magnesium scandium gallium oxide Mg3ScGaO6 [R3m, #160] / SevenNet-l3i5 (machine-learned potential) / formation energy -2.67 eV/atom
molybdenum rhenium telluride MoReTe4 [P-6m2, #187] / rev-vdW-DF2 / formation energy 0.00 eV/atom